DFT results

Ba4BiOSb (I4mm); r²SCAN+rVV10; formation energy -1.8 eV/atom
pyrophyllite dehydroxylate (Al2O11Si4); r²SCAN+rVV10; formation energy -3.1 eV/atom
GaRe2Ti3 (P4/mmm); r²SCAN; formation energy -0.6 eV/atom
BeLa3Si3 (Imm2); r²SCAN; formation energy -0.7 eV/atom
Ba8HfO24Ti7 (I4mm); r²SCAN; formation energy -3.4 eV/atom
CoLa8Ni2 (Pbcm); r²SCAN; formation energy -0.1 eV/atom
LiBaP3O9·3H2O (P-1); r²SCAN0; formation energy -2.0 eV/atom
scheelite-type AgO4Tc (I4_1/a); r²SCAN; formation energy -1.2 eV/atom